Computed values

[HSE06@PBE] Y3AlO6 in Cm, at 4 GPa: theoretical direct band gap = 5.678 eV
[HSE06@PBE] SnCO4 in Cc: theoretical direct band gap = 4.278 eV